Formula	Case	Functional	Remark	Result
a-SiO$_2$, 1.4 free OH per square nanometre	ligand transfer O* + WOF4 → O-WOF3* + F*, which hands F to a top Si atom (originally bonded to 4 O), 1.45 nm² cell	r2SCAN+rVV10	one patch of a glass that a learned potential made; the site is in a strained three-membered ring; the surface is metastable, as it has a lower form	ZPE(TS) − ZPE(adsorbed state) -0.04 eV; zero-point energy correction to the transition-state energy, relative to the separated reactants 0.01 eV; ZPE correction to the adsorption energy before reaction 0.05 eV; ZPE correction to the reaction energy (separated reactants → product) 0.05 eV
(111)-oriented silicon in which every top surface atom carries one Br atom	etch step (*Si)3SiBr + HCl(g) → (*Si)2SiBrCl + *SiH (HCl breaking the Si-Si back bond), 1.15 nm² cell	r2SCAN+rVV10	-	ΔE$_{ZPE}$, adsorbed reactant to TS -0.04 eV; ZPE correction to the transition-state energy relative to the separated reactants -0.02 eV; zero-point energy correction to the adsorption energy prior to reaction 0.02 eV; zero-point energy correction to the reaction energy relative to the separated reactants 0.07 eV